PBE predicts that the (111) surface plane of NiSi2 (Fm-3m, No. 225) (film 18.7 angstroms in thickness) (remark: doubtful: it includes the strain energy of another functional's geometry) has a specific surface energy of 1.01 J/m^2.